Simulation summary

[PBEsol] KFeF6 [R-3]: elastic constant C44 = 6.97 GPa, largest spin moment on one atom = 2.299 μB, Poisson's ratio (Hill average) = 0.274, longitudinal speed of sound in a polycrystal = 2.980 km/s, transverse speed of sound in a polycrystal = 1.662 km/s, elastic Debye temperature = 229.4 K
[PET-OMat-S (machine-learned potential)] Cd7MgS4Se4 [P3m1]: elastic constant C44 = 14.81 GPa, Poisson's ratio (Hill average) = 0.348, longitudinal speed of sound in a polycrystal = 3.865 km/s, transverse speed of sound in a polycrystal = 1.867 km/s, elastic Debye temperature = 206.7 K
[EAM (force field)] Cu3Co4 [I4/mmm], cell parameters taken from Co4Pt3: elastic constant C44 = 54.31 GPa, Poisson's ratio (Hill average) = 0.366, longitudinal speed of sound in a polycrystal = 4.169 km/s, transverse speed of sound in a polycrystal = 1.919 km/s, elastic Debye temperature = 276.6 K
[PET-OMat-S (machine-learned potential)] PtCo2PdGe2 [P3m1]: elastic constant C44 = 42.44 GPa, Poisson's ratio (Hill average) = 0.379, longitudinal speed of sound in a polycrystal = 4.044 km/s, transverse speed of sound in a polycrystal = 1.783 km/s, elastic Debye temperature = 248.4 K
[PBEsol+D3] InAlPBi [P3m1]: elastic constant C44 = 18.25 GPa, Poisson's ratio (Hill average) = 0.309, longitudinal speed of sound in a polycrystal = 3.922 km/s, transverse speed of sound in a polycrystal = 2.063 km/s, elastic Debye temperature = 225.2 K
[SevenNet-0+D3(BJ) (machine-learned potential)] Hf4O4TeS3 [I4mm]: elastic constant C44 = 20.26 GPa, Poisson's ratio (Hill average) = 0.241, longitudinal speed of sound in a polycrystal = 3.547 km/s, transverse speed of sound in a polycrystal = 2.072 km/s, elastic Debye temperature = 272.6 K
[SevenNet-0 (machine-learned potential)] InPt2La2 [P4/mbm]: elastic constant C44 = 20.22 GPa, Poisson's ratio (Hill average) = 0.428, longitudinal speed of sound in a polycrystal = 3.073 km/s, transverse speed of sound in a polycrystal = 1.089 km/s, elastic Debye temperature = 125.8 K
[PBEsol] Ca3PbO4 [Pm-3m]: elastic constant C44 = 57.31 GPa, Poisson's ratio (Hill average) = 0.261, longitudinal speed of sound in a polycrystal = 5.926 km/s, transverse speed of sound in a polycrystal = 3.372 km/s, elastic Debye temperature = 455.6 K
[PBEsol] MgLuCu2 [Fm-3m]: elastic constant C44 = 37.98 GPa, Poisson's ratio (Hill average) = 0.331, longitudinal speed of sound in a polycrystal = 3.949 km/s, transverse speed of sound in a polycrystal = 1.986 km/s, elastic Debye temperature = 258.7 K
[rev-vdW-DF2] Pd3Si [Pm-3m], cell parameters taken from Ni3Si: elastic constant C44 = 295.5 GPa, Poisson's ratio (Hill average) = 0.365, longitudinal speed of sound in a polycrystal = 8.577 km/s, transverse speed of sound in a polycrystal = 3.949 km/s, elastic Debye temperature = 602.9 K
[PBEsol] Al2Ir2FeMnZr2 [P-4m2]: elastic constant C44 = 101.2 GPa, Poisson's ratio (Hill average) = 0.302, longitudinal speed of sound in a polycrystal = 5.587 km/s, transverse speed of sound in a polycrystal = 2.978 km/s, elastic Debye temperature = 404.9 K
[PET-OMat-S (machine-learned potential)] Cd3MgSe2Te2 [P3m1]: elastic constant C44 = 11.88 GPa, Poisson's ratio (Hill average) = 0.342, longitudinal speed of sound in a polycrystal = 3.413 km/s, transverse speed of sound in a polycrystal = 1.671 km/s, elastic Debye temperature = 174.9 K
[SevenNet-0 (machine-learned potential)] U2AsN2 [P-3m1]: elastic constant C44 = 55.99 GPa, Poisson's ratio (Hill average) = 0.322, longitudinal speed of sound in a polycrystal = 4.210 km/s, transverse speed of sound in a polycrystal = 2.156 km/s, elastic Debye temperature = 278.5 K
[PBEsol] TaNiSr2O6 [Fm-3m]: elastic constant C44 = 92.63 GPa, largest spin moment on one atom = 0.801 μB, Poisson's ratio (Hill average) = 0.302, longitudinal speed of sound in a polycrystal = 6.285 km/s, transverse speed of sound in a polycrystal = 3.347 km/s, elastic Debye temperature = 488.3 K
[PET-MAD-S 1.6 (machine-learned potential)] Li2GeF6 [R3]: elastic constant C44 = 19.63 GPa, Poisson's ratio (Hill average) = 0.236, longitudinal speed of sound in a polycrystal = 4.666 km/s, transverse speed of sound in a polycrystal = 2.741 km/s, elastic Debye temperature = 411.6 K
[PET-MAD-S 1.6+D3(BJ) (machine-learned potential)] Fr3HI2 [P-3m1]: elastic constant C44 = 5.42 GPa, Poisson's ratio (Hill average) = 0.262, longitudinal speed of sound in a polycrystal = 1.625 km/s, transverse speed of sound in a polycrystal = 0.924 km/s, elastic Debye temperature = 83.56 K
[PET-OMat-S (machine-learned potential)] TlSr3 [P4/mmm], cell parameters taken from Sr3Al: elastic constant C44 = 11.72 GPa, Poisson's ratio (Hill average) = 0.234, longitudinal speed of sound in a polycrystal = 2.659 km/s, transverse speed of sound in a polycrystal = 1.566 km/s, elastic Debye temperature = 148.1 K
[SevenNet-0 (machine-learned potential)] Pd3Pt5 [R-3m]: elastic constant C44 = 42.83 GPa, Poisson's ratio (Hill average) = 0.390, longitudinal speed of sound in a polycrystal = 3.992 km/s, transverse speed of sound in a polycrystal = 1.694 km/s, elastic Debye temperature = 228.2 K
[PET-OMat-S (machine-learned potential)] Ca4MgIn3 [R-3m]: elastic constant C44 = 15.77 GPa, Poisson's ratio (Hill average) = 0.258, longitudinal speed of sound in a polycrystal = 3.856 km/s, transverse speed of sound in a polycrystal = 2.201 km/s, elastic Debye temperature = 236.8 K
[SevenNet-0 (machine-learned potential)] W5Ti4Al [P4/mmm] (remark: doubtful: it relaxed to a cell whose proportions differ from the given one's by over 8%): elastic constant C44 = 44.18 GPa, Poisson's ratio (Hill average) = 0.395, longitudinal speed of sound in a polycrystal = 4.640 km/s, transverse speed of sound in a polycrystal = 1.937 km/s, elastic Debye temperature = 260.5 K
[PET-OMat-S (machine-learned potential)] Ba5Si [P4/mmm]: elastic constant C44 = 8.03 GPa, Poisson's ratio (Hill average) = 0.234, longitudinal speed of sound in a polycrystal = 2.313 km/s, transverse speed of sound in a polycrystal = 1.362 km/s, elastic Debye temperature = 119.9 K
[HISS] Ag2CuAl [P4/mmm] (remark: doubtful: it relaxed to a cell whose proportions differ from the given one's by over 8%): elastic constant C44 = 74.95 GPa
[PET-OMat-S (machine-learned potential)] Co3Fe [P63/mmc]: elastic constant C44 = 59.63 GPa, Poisson's ratio (Hill average) = 0.283, longitudinal speed of sound in a polycrystal = 5.207 km/s, transverse speed of sound in a polycrystal = 2.864 km/s, elastic Debye temperature = 427.2 K
[PET-MAD-S 1.6 (machine-learned potential)] CuHf2As4 [P-4m2]: elastic constant C44 = 50.60 GPa, Poisson's ratio (Hill average) = 0.295, longitudinal speed of sound in a polycrystal = 4.345 km/s, transverse speed of sound in a polycrystal = 2.344 km/s, elastic Debye temperature = 295.6 K
[MACE-MPA-0 (machine-learned potential)] Pd3Pt4Fe [I4/mmm]: elastic constant C44 = 96.57 GPa, Poisson's ratio (Hill average) = 0.344, longitudinal speed of sound in a polycrystal = 4.462 km/s, transverse speed of sound in a polycrystal = 2.175 km/s, elastic Debye temperature = 294.1 K
[HSEsol] MoV3C4 [P4/mmm]: elastic constant C44 = 219.4 GPa, Poisson's ratio (Hill average) = 0.216, longitudinal speed of sound in a polycrystal = 10.17 km/s, transverse speed of sound in a polycrystal = 6.116 km/s, elastic Debye temperature = 970.5 K
[r²SCAN] ordered TiGa0.5Al1.5 [R-3m]: elastic constant C44 = 102.1 GPa, Poisson's ratio (Hill average) = 0.172, longitudinal speed of sound in a polycrystal = 7.691 km/s, transverse speed of sound in a polycrystal = 4.843 km/s, elastic Debye temperature = 635.0 K
[MACE-MPA-0 (machine-learned potential)] In3HgIr4 [P4/mmm] (remark: doubtful: it relaxed to a cell whose proportions differ from the given one's by over 8%): elastic constant C44 = 78.90 GPa, Poisson's ratio (Hill average) = 0.384, longitudinal speed of sound in a polycrystal = 3.928 km/s, transverse speed of sound in a polycrystal = 1.705 km/s, elastic Debye temperature = 222.2 K
[SevenNet-0 (machine-learned potential)] CdBe4Se5 [P3m1]: elastic constant C44 = 21.16 GPa, Poisson's ratio (Hill average) = 0.306, longitudinal speed of sound in a polycrystal = 4.626 km/s, transverse speed of sound in a polycrystal = 2.446 km/s, elastic Debye temperature = 301.8 K
[MACE-MPA-0 (machine-learned potential)] Ni9CoSn2 [P4/mmm]: elastic constant C44 = 105.7 GPa, Poisson's ratio (Hill average) = 0.301, longitudinal speed of sound in a polycrystal = 5.580 km/s, transverse speed of sound in a polycrystal = 2.979 km/s, elastic Debye temperature = 430.1 K
[PET-OMat-S (machine-learned potential)] Cd2ScPd3 [P4/mmm]: elastic constant C44 = 47.16 GPa, Poisson's ratio (Hill average) = 0.379
[MACE-MPA-0 (machine-learned potential)] PbBaO2 [P4/mmm]: elastic constant C44 = 33.53 GPa, Poisson's ratio (Hill average) = 0.305, longitudinal speed of sound in a polycrystal = 3.982 km/s, transverse speed of sound in a polycrystal = 2.108 km/s, elastic Debye temperature = 258.2 K